Computed values

* hydroxylated wurtzite ZnO(0001) (5.6 bridging OH/nm²), Si atom (bonded to 3 H and N, and to O of the surface; one of 2 alike) of intact adsorbed trisilylamine, coverage 0.92 × 10¹⁴ cm⁻²: r2SCAN+rVV10 (remark: the slab has an unscreened polarization field; at best metastable, as a reacted form is lower; a bond of the surface opens) shortest bond length Si-H 1.50 Å, longest bond length Si-H 1.62 Å, bond length Si-N 1.80 Å, bond length Si-O (to the surface) 1.75 Å, height above the adsorbate-free surface's top heavy atom 1.3 Å
* bare Cu2O(111), Si atom (in H8NSi3; bonded to 3 H and N, and to Cu of the surface) of reacted trisilylamine (split into H8NSi3 (on Cu and O) and H (on Cu)), coverage 0.81 per nm²: r2SCAN+rVV10 (remark: another termination may be more stable; the surface is metastable, as it has a lower form; other products may be lower) shortest bond length Si-H 1.47 Å, longest bond length Si-H 1.57 Å, bond length Si-N 1.72 Å, bond length Si-Cu (to the surface) 2.81 Å, height above the adsorbate-free surface's top heavy atom 1.9 Å